DFT results

According to DFT (PBEsol), C impurity at the (101̄3) symmetric tilt boundary with [12̄10] tilt axis in hexagonal close-packed Ru (one solute per 0.67 nm² of boundary area) (remark: the same calculation in r2SCAN missed its lab check) has an impurity segregation energy at the preferred site with respect to an interstitial position in bulk Ru (negative = exothermic) of -1.43 eV.